DFT results

When Pb3O4 (P42/mbc) is measured, the band gap is 2.25 eV (red lead). When minium (red lead) is calculated with TASK, the computed maximum gap around the Fermi energy is 2.040 eV and the computed gap between the highest occupied and lowest unoccupied levels is 2.040 eV. We ran HSE on monoclinic Ca$_{4}$BaTe$_{3}$Se$_{2}$ (Cm) and found that its average distance between Te and its 6 nearest neighbours is 3.219 Å and its average distance between Se and its 6 nearest neighbours is 3.119 Å.